Computed values

added Ni atom in a-SiN:H (H content 20 at.%), q = -1 e, Fermi level in mid-gap, arithmetic mean over the global-minimum sites of the cells by r2SCAN meta-GGA (remark: not checked against measurements; the glass is a bond-switching model; the guest binds to a flaw of the glass in some cells) => solution energy (against bulk Ni) 1.76 eV, solution energy (against a free Ni atom) -2.83 eV
isolated Ga atom dissolved in bond-switching-generated amorphous SiO2 of standard density, q = +2 e, Fermi level in mid-gap, arithmetic mean over the global-minimum sites of the cells by r2SCAN meta-GGA (remark: not checked against measurements; the glass is a bond-switching model) => solution energy (against bulk Ga) 4.04 eV, solution energy (against a free Ga atom) 1.20 eV
HfN (Fm-3m), Au on N's site by optB86b-vdW on r2SCAN geometries (remark: not checked against measurements) => solution energy (against bulk Au and N2) 7.88 eV
TaN (tantalum nitride) (P-6m2), Ni on the N site (Ni_N) by r2SCAN meta-GGA (remark: not checked against measurements; may not be converged with the cell's size) => solution energy (against bulk Ni and N2) 8.13 eV
Ta2N (ditantalum nitride) (P-31m), F in an interstitial position (F_i), lowest-energy site, F coordinated by 4 Ta and 3 N, F from HF with H2 as by-product by r2SCAN meta-GGA (remark: not checked against measurements) => solution energy (without zero-point energy) 2.38 eV, solution energy (with zero-point energy) 2.36 eV
amorphous SiO2 of ordinary density, built by bond switching, one triplet O2 molecule, at one cell's lowest site, centred 3.02 Å from the nearest atom of the undisturbed glass, closest contact O to O 3.02 Å by rev-vdW-DF2 on r2SCAN+rVV10 geometries (remark: not checked against measurements; the glass is a bond-switching model; the search can miss sites where the gas takes an electron or reacts) => solution energy (from the free gas, negative if bound) -0.24 eV
OSG network (SiCOH) of composition Si22C22O33H66 with as many CH3 groups as silicon atoms, one NH3 molecule, energetically preferred site in one glass model, centered 2.37 Å from the nearest atom of the unperturbed network, closest approach H–O at 2.27 Å by r2SCAN+rVV10 (remark: not checked against measurements; the glass is a bond-switching model) => solution energy (from the free gas, negative if bound) -0.43 eV, zero-point correction to the solution energy 0.06 eV
TiTaN2 (I41/amd), interstitial W, an ordered alloy by RPBE on r2SCAN geometries (remark: not checked against measurements) => solution energy (against bulk W) 8.98 eV
added Al atom in a-SiO2, q = +1 e, Fermi level in mid-gap, arithmetic mean over the global-minimum sites of the cells by PBEsol on r2SCAN geometries (remark: not checked against measurements; a learned potential made the glass) => solution energy (against bulk Al) 0.74 eV, solution energy (against a free Al atom) -3.07 eV
amorphous organosilica (SiCOH) with a quarter of its siloxane linkages replaced by Si-CH2-Si (represented by Si32C16O48H32), one Kr atom, energetically preferred site in one glass model, centered 2.96 Å from the nearest atom of the unperturbed network, closest approach Kr–H at 3.00 Å by rev-vdW-DF2 on r2SCAN+rVV10 geometries (remark: not checked against measurements; the glass is a bond-switching model) => solution energy (from the free gas, negative if bound) -0.28 eV
Rh (rhodium) (Fm-3m), vacancy-trapped helium, 12-fold Rh-coordinated He, vacancy E_f included, He chemical potential set by He gas by r2SCAN meta-GGA (remark: not checked against measurements) => solution energy (without zero-point energy) 3.34 eV, solution energy (with zero-point energy) 3.42 eV
added Cu atom in a-Si3N4, q = +2 e, Fermi level in mid-gap, arithmetic mean over the global-minimum sites of the cells by DD-PBE0 on r2SCAN geometries (remark: not checked against measurements; a learned potential made the glass; an electronic state is unsure; the guest binds to a flaw of the glass in some cells) => solution energy (against a free Cu atom) -0.47 eV